DFT results

When HI* → H* + I* on PF3-precovered Ru(0001) (2.9 PF3/nm²) (1.02 nm² cell) is calculated with rev-vdW-DF2 (remark: this method missed its lab check on clean surfaces' barriers; the saddle is mainly another motion than the bond's breaking), the forward barrier E_a,fwd, referenced to the adsorbed reactant is 0.03 eV and the reverse reaction barrier with respect to separately adsorbed products is 2.17 eV.
We ran optB88-vdW//rev-vdW-DF2 on CH2CH(CH2)O* dissociation to CH2CHCH2* + O* at the (100) surface of iridium (remark: the same calculation in rev-vdW-DF2 missed its lab check) and found that its forward barrier E_a,fwd, referenced to the adsorbed reactant is 0.58 eV.
When the reaction SiH3N(CH3)2* → SiH2N(CH3)2* + H* on Ni/Si-terminated NiSi(111) precovered with 1.9 acac per nm² (1.54 nm² cell, acac: acetylacetonate) is calculated with RPBE//rev-vdW-DF2 (remark: an adsorbed state may be short-lived; the saddle has no imaginary mode on a rigid slab; the reactant is unbound in this method, so this means little), the forward barrier E_a,fwd, referenced to the adsorbed reactant is 0.52 eV.
When decomposition of adsorbed CHCCHCCO to adsorbed CHCCHC and adsorbed CO on the Rh(100) surface is calculated with optB88-vdW//rev-vdW-DF2 (remark: the same calculation in rev-vdW-DF2 missed its lab check), the forward barrier E_a,fwd, referenced to the adsorbed reactant is 0.62 eV and the apparent activation energy relative to the gas-phase reactant is -4.98 eV.
We ran rev-vdW-DF2 on the reaction H2O2* → 2 OH* on Mo(110) precovered with 8.9 Cl per nm² (1.12 nm² cell) (remark: this method missed its lab check on clean surfaces' barriers; an adsorbed state may be short-lived; only a state on top of the layer, and a chemisorbed one may have been missed; the barrier may be too high, as the path starts above the reactants' lowest state; the layer rearranges into a higher form than its reference, and a lower one may exist; the saddle is mainly another motion than the bond's breaking) and found that its forward barrier E_a,fwd, referenced to the adsorbed reactant is 0.91 eV.
When the SiH3Cl* → SiH2Cl* + H* step on Si-terminated CoSi2(111) at a 1,4-diisopropyl-1,4-diazabutadiene (iPr-dad) precoverage of 0.7 nm⁻² (1.49 nm² cell, iPr-dad: 1,4-diisopropyl-1,4-diazabutadiene) is calculated with optB88-vdW//rev-vdW-DF2 (remark: the same calculation in rev-vdW-DF2 missed its lab check on clean surfaces' barriers; the saddle is mainly another motion than the bond's breaking; DFT didn't follow the whole path), the forward barrier E_a,fwd, referenced to the adsorbed reactant is 0.42 eV, the reverse reaction barrier with respect to separately adsorbed products is 1.32 eV and the apparent activation energy relative to the gas-phase reactant is -0.07 eV.
We ran rev-vdW-DF2 on the cleavage of CH3NC(CH2)N* into CH3NC(CH)N* and H* on the Al/Cu-terminated (101) surface of θ-phase CuAl2 (remark: this method missed its lab check) and found that its forward barrier E_a,fwd, referenced to the adsorbed reactant is 1.04 eV.
When Al(N(CH3)2)2(ads) → Al(N(CH3)2)(ads) + N(CH3)2(ads) on NiAl(100), Al termination is calculated with r2SCAN+rVV10//rev-vdW-DF2 (remark: the same calculation in rev-vdW-DF2 missed its lab check), the forward barrier E_a,fwd, referenced to the adsorbed reactant is 0.98 eV.
We ran rev-vdW-DF2 on the reaction Al(N(CH3)2)3* → Al(N(CH3)2)2* + N(CH3)2* on Al-terminated RuAl(100) precovered with 1.9 acac per nm² (1.61 nm² cell, acac: acetylacetonate) (remark: this method missed its lab check on clean surfaces' barriers; the barrier may be far too high, as the path may not begin at the reactant's lowest pose; the layer rearranges into a higher form than its reference, and a lower one may exist) and found that its forward barrier E_a,fwd, referenced to the adsorbed reactant is 1.14 eV, its apparent activation energy relative to the gas-phase reactant is -1.81 eV and its coverage-induced shift of the transition-state energy from its clean-surface value, both relative to the gas phase is 0.35 eV.
When the reaction Si2Cl6* → 2 SiCl3* on Si-terminated tetragonal MoSi2(112) precovered with 2.4 (CH3)3CN per nm² (1.65 nm² cell) is calculated with r2SCAN+rVV10//rev-vdW-DF2 (remark: the same calculation in rev-vdW-DF2 missed its lab check on clean surfaces' barriers; only an estimate, as no saddle converged), the forward barrier E_a,fwd, referenced to the adsorbed reactant is 1.98 eV and the apparent activation energy relative to the gas-phase reactant is 1.44 eV.
We ran RPBE//rev-vdW-DF2 on the surface reaction SiICH3* → CH3* + SiI* on C54 TiSi2(131) (Si/Ti termination, a < b < c setting) and found that its forward barrier E_a,fwd, referenced to the adsorbed reactant is 1.56 eV.